Calculated properties

Ag2BeSiTe4 [I-4]
functional: r2SCAN+rVV10
energy of formation: -0.2 eV per atom

Hf3C2O [C2/m]
functional: r2SCAN+rVV10
bulk modulus: 236 GPa

Dy2Cu3Ga [Cm], (11-2) surface
functional: r2SCAN
surface energy: 1.3 J/m²

CsGaS3 [P2_1/c]
functional: r2SCAN+rVV10
energy of formation: -1.0 eV per atom

Fe5Si3 [P63/mcm], (10-12) surface
functional: r2SCAN
surface energy: 1.8 J/m²

MnFeGe [P3m1]
functional: r2SCAN
remark: the magnetic order is undecided
net moment: 2.0 μB per atom

Bi10Te3 [R-3m], (0001) surface, another cut
functional: r2SCAN
surface energy: 0.1 J/m²

Li2BaTe2 [Pnma]
functional: r2SCAN
theoretical band gap: 2.1 eV

LiInSnSe4 [I-4], (100)-oriented surface
functional: band alignment (HSE06, as a correction to r2SCAN+rVV10)
remark: about 0.4 eV less on a face of like energy
margin for making oxygen at pH 7 by HSE06: 1.79 eV

Ta2CrB2 [P4/mbm], (100)-oriented surface, non-spin-polarized
functional: r2SCAN+rVV10
work function: 4.2 eV

LiAg11V12F72 [C2/m]
functional: r2SCAN
volume: 15 Å³ per atom

SrZn(CO3)2 [R-3]
functional: r2SCAN+rVV10
density: 3.98 g/cm³
energy above competing phases: 29 meV/atom
cohesive energy: 5.63 eV/atom

Zn2GeS4 [I-4]
functional: r2SCAN
binding energy of a hydrogen-like donor: 51.0 meV
orbital radius of a hydrogen-like donor: 16.1 Å
static permittivity that screens a point charge: 8.8

Zr3GeSi [Cmmm], (210)-oriented surface
functional: r2SCAN
surface energy: 2.0 J/m²

NbS (niobium(II) sulfide) [P-6m2], (0001)-oriented surface
functional: PBEsol
surface energy: 1.3 J/m²

Ti8GeSi7 [P-1], interstitial Si
functional: r2SCAN
binding energy of one added Si atom: -3.67 eV
volume that one added Si atom takes up: 17.7 Å³
change of the cell's net moment with one Si atom added: 0.00 μB

BaPd3Bi2 [C2/m], (100)-oriented surface
functional: r2SCAN
surface energy: 0.6 J/m²

MgHf3Fe8 [R3m]
functional: PBEsol
net moment: 1.0 μB per atom

SrAlTaO5 [C2/c]
functional: r2SCAN
density: 5.87 g/cm³
energy above competing phases: 9 meV/atom
cohesive energy: 6.76 eV/atom

Sr3N2 (tristrontium dinitride) [Ia-3]
functional: r2SCAN+rVV10, for its lowest face
surface energy: 0.68 J/m²
ionisation energy of the face: 2.27 eV

Nb2Si [I4/mcm]
functional: r2SCAN
density: 7.27 g/cm³
energy above competing phases: 25 meV/atom
cohesive energy: 6.47 eV/atom
states at Fermi level: 0.60 per eV per atom

1T-zirconium disulphide [P-3m1]
functional: r2SCAN
net moment: 0.0 μB per atom

ZrIn [P4/mmm], (101) surface
functional: r2SCAN
work function: 4.2 eV

FeCo6 [I4/mmm], (110) surface
functional: r2SCAN
work function: 4.9 eV

In4Te3 (tetraindium tritelluride) [Pnnm]
functional: r2SCAN+rVV10
net moment: 0.0 μB per atom

HfZrAs [Pnma]
functional: r2SCAN
bulk modulus: 133 GPa

Ag2CdSnSe2S2 [Pc]
functional: r2SCAN+rVV10
energy of formation: -0.4 eV per atom

Ti3Co2In3 [P-62m]
functional: r2SCAN
largest atomic moment: 1.27 μB
magnetisation: 0.00 T
size of the spin polarisation at Fermi level: 0.00 %

Ca2ZrTiGe2O10 [P-1]
functional: r2SCAN
density: 4.30 g/cm³
energy above competing phases: 6 meV/atom
cohesive energy: 6.06 eV/atom

La3AlSe6 [Cmc2_1], (021)-oriented surface
functional: r2SCAN
surface energy: 0.5 J/m²

Ti5Sb3 [Pnma], (111)-oriented surface
functional: r2SCAN+rVV10
work function: 4.1 eV

Zr3NbC4 [R-3m]
functional: r2SCAN, quasi-harmonic to first order
mean linear thermal expansion at 300 K by r2SCAN: 6.2 10⁻⁶/K
mean linear thermal expansion from 300 to 1000 K by r2SCAN: 7.3 10⁻⁶/K
mean Grüneisen parameter at 300 K by r2SCAN: 1.83
thermal pressure coefficient at 300 K by r2SCAN: 4.58 MPa/K